We ran r2SCAN+U, at the ground state's structure on YAlO3 (Pnma) and found that its estimated EC − E_5d(Ce³⁺) is 0.66 eV. We ran r2SCAN+U, at the ground state's structure on viitaniemiite (NaCaAlPO5HF2) and found that its estimated EC − E_5d(Ce³⁺) is 1.70 eV. When strontium lutetium oxide (SrLu2O4) (Pnma) is calculated with r2SCAN+U, at the ground state's structure, the estimated EC − E_5d(Ce³⁺) is 0.39 eV. When ZnLuKSe3 (Cmcm) is calculated with r2SCAN+U, at the ground state's structure, the estimated EC − E_5d(Ce³⁺) is 0.32 eV.